transition-state theory on optB88-vdW//r2SCAN+rVV10 run on amorphous SiO₂ with 4.1×10¹⁴ OH/cm², reaction Ru(acac)2(CO)2 → Ru(acac)2(CO)* + CO (Ru(acac)2(CO)2 = bis(acetylacetonato)dicarbonylruthenium) at a full inhibitor layer of bis(dimethylamino)dimethylsilane (bound by SiMe2(NMe2)2 + H* → SiC4H12N* + C2H7N; 2.1 per nm²), 1.45 nm² supercell, gas pressure 10 Pa (remark: not checked against measurements; one patch of a glass that a learned potential made; the slab has a lower form; with estimated vibrations) finished: log10 k_fwd (k_fwd in s⁻¹, adsorbed reactant) at 250 °C = -10.9